DFT results

Si (space group Fd-3m), interstitial Si at the perfect 60° dislocation, Burgers vector 1/2⟨110⟩, line along ⟨110⟩, glide plane (111), core structure: glide set, with a 5/7 ring and its core atoms paired along the line, one defect per 15.4 Å of line by HSE06 on r2SCAN geometries (remark: the same calculation in r2SCAN missed its lab check) → segregation energy to the dislocation with EF at VBM + 0.23 eV, sign chosen so that positive means attraction 1.43 eV, segregation energy to the dislocation with EF at VBM + 0.73 eV, sign chosen so that positive means attraction 2.40 eV
SiC (space group P6_3mc), N on Si's site at the Si core of the basal 90° Shockley partial, 4H polytype, Burgers vector 1/3⟨1-100⟩, line along ⟨11-20⟩, glide plane (0001), core structure: glide set, with the double-period reconstruction, one defect per 12.3 Å of line by r2SCAN (remark: this method missed its lab check in Si) → segregation energy to the dislocation with EF at VBM + 0.48 eV, sign chosen so that positive means attraction 2.90 eV, segregation energy to the dislocation with EF at VBM + 2.4 eV, sign chosen so that positive means attraction 3.66 eV
GaAs (space group F-43m), Cu on Ga's site at the As core of the Lomer edge dislocation, Burgers vector 1/2⟨110⟩, line along ⟨110⟩, glide plane (001), core structure: 5/7 ring, one defect per 16.0 Å of line by r2SCAN (remark: this method missed its lab check in Si; the clean dislocation would itself be charged; includes the potential of a charged line, which depends on the cell; the crystal between the cell's cores is strongly sheared) → defect–dislocation binding energy for q = -2, positive for attraction 1.25 eV